First-principles data

* ZnInGaAs$_{2}$S in Cm, donors: 5, acceptors: 5, bias: 0.3: HSE06 with spin-orbit coupling, on the junction's k-mesh computed band gap of the junction material with spin-orbit coupling 1.23 eV
* In$_{2}$Ga$_{2}$GeSiAs$_{3}$P in Cm, donors: 10, acceptors: 10, bias: 0.3: HSE06 with spin-orbit coupling, on the junction's k-mesh computed band gap of the junction material with spin-orbit coupling 1.04 eV
* BeIn$_{2}$SnAs$_{2}$P$_{2}$ in Fmm2: HSE06 with spin-orbit coupling, on the junction's k-mesh computed band gap of the junction material with spin-orbit coupling 1.14 eV
* Cd2ZnGa3As3S3 in Pmm2, donors: 5, acceptors: 5, bias: 0.3: HSE06 with spin-orbit coupling, on the junction's k-mesh computed band gap of the junction material with spin-orbit coupling 1.26 eV
* Zn2Ga2O5 in R3m: HSE06 with spin-orbit coupling, on the junction's k-mesh computed band gap of the junction material with spin-orbit coupling 2.99 eV
* MgIn$_{2}$SnN$_{4}$ in Pmn2$_{1}$, donors: 5, acceptors: 5, bias: 0.3: HSE06 with spin-orbit coupling, on the junction's k-mesh computed band gap of the junction material with spin-orbit coupling 1.51 eV
* CdAlSbSe in Pmn21, donors: 5, acceptors: 5, bias: 0.3: HSE06 with spin-orbit coupling, on the junction's k-mesh computed band gap of the junction material with spin-orbit coupling 1.39 eV